SnMg4S3Te2 (Cm) by HSE03 -> median energy of optical transitions 4.591 eV
PdLiKCl6 (11-20) surface (P312), 9.4 Å thick film by HISS -> E_vac − E_VBM 8.21 eV
ZnMnSr2O2S2 (Cm) by DFT-HSE06 -> calculated largest gap near EF 3.168 eV, calculated HOMO-LUMO gap 3.168 eV, highest spin magnetic moment among all atomic sites 4.050 μB
HfSnS3Te (Cm), neutral Hf vacancy (5-fold site), 24-atom cell, from the pure elements by rVV10 -> formation energy 5.32 eV